First-principles data

* hydroxylated hexagonal La₂O₃(0001) surface at a coverage of 10.0 OH nm⁻², O atom (in C6H19N3OTa; bonded to H and Ta, and to 2 La of the surface; donating an H bond to O) of the adsorbed product of the step O-Ta(NMe2)4* + H2O → O-Ta(NMe2)3(OH)* + HNMe2 (earlier: Ta(NMe2)5 binds at O-H and loses NMe2 as HNMe2), coverage = 0.83/nm2: r2SCAN ΔSCF on r2SCAN+rVV10 geometries (remark: its lab check passed, but had no case like this; one of several forms of this termination; the surface is metastable, as it has a lower form; the substrate's O line converged slowly; the product may have lower forms) initial-state contribution to the O 1s core-level shift relative to the substrate peak 1.48 eV
* SiO2 on Si(111), O atom (bonded to 2 Si at 1.64 to 1.66 Å with an angle of 137°; 1.7 Å from the defect's centre; 1.9 Å into the amorphous SiO2 from the interface) at a Si dangling bond (backed by two O and one Si) (charge 0; spin moment 1 μB; 1.4 Å into the amorphous SiO2 from the interface) in a stack: PBEsol ΔSCF on HSE06 geometries (remark: atoms' shifts narrowly missed their lab check; one small model of the interface) initial-state contribution to the O 1s core-level shift relative to the mean line position inside defect-free amorphous SiO₂ 0.29 eV, O 1s binding energy shift arising from final-state effects, relative to the average line inside the amorphous SiO₂ in the absence of the defect -1.13 eV
* bare InP(110), O atom (bonded to C, and to In of the surface) of intact adsorbed HCOOH, coverage 0.68 per nm²: r2SCAN ΔSCF on r2SCAN+rVV10 geometries (remark: not checked against measurements) initial-state component of the O 1s binding energy shift with respect to O bound to C in gaseous HCOOH 1.31 eV
* bare (110) face of In₀.₅Ga₀.₅As, O atom (bonded to O, and to Ga and In of the surface) of intact adsorbed O2, coverage = 0.69/nm2: r2SCAN ΔSCF on r2SCAN+rVV10 geometries (remark: not checked against measurements; the alloy is an ordered stand-in; a bond of the surface opens) initial-state contribution to the O 1s core-level shift relative to O bonded to 2 H in gas-phase H₂O 1.71 eV
* SiO₂/4H-SiC(11̄00) stack, O atom (bonded to 1 C at 1.34 Å and 1 Si at 1.64 Å with an angle of 139°; bonded to the added C; 1.3 Å into the amorphous SiO2 from the interface) at interstitial C (charge -1; spin moment 1 μB; 1.2 Å into the amorphous SiO2 from the interface) in a stack: PBEsol ΔSCF on HSE06 geometries (remark: atoms' shifts narrowly missed their lab check; one small model of the interface) initial-state contribution to the O 1s core-level shift relative to the mean line position inside defect-free amorphous SiO₂ -0.02 eV, O 1s binding energy shift arising from final-state effects, relative to the average line inside the amorphous SiO₂ in the absence of the defect -0.70 eV
* hydroxylated monoclinic HfO₂ (1̄11) facet with 2.3 terminal OH and 2.3 μ-OH groups per nm², O atom (in C2CoNO3; bonded to C; one of 2 alike) of the adsorbed product of the step Co(CO)3(NO) → Co(CO)2(NO)* + CO, coverage = 0.76/nm2: r2SCAN ΔSCF on r2SCAN+rVV10 geometries (remark: its lab check passed, but had no case like this; the product may have lower forms) initial-state contribution to the O 1s core-level shift relative to the substrate peak 2.22 eV
* bixbyite (Ia-3) Y₂O₃ with a hydroxylated (111) face carrying bridging OH at an areal density of 3.1 nm⁻², O atom (in C5HF6O2; bonded to C, and to Y of the surface; one of 2 alike) of reacted hexafluoroacetylacetone (enol) (split into C5HF6O2 (on Y) and H (on O)), coverage = 0.52/nm2: r2SCAN ΔSCF on r2SCAN+rVV10 geometries (remark: its lab check passed, but had no case like this; other products may be lower) initial-state contribution to the O 1s core-level shift relative to the substrate peak 2.53 eV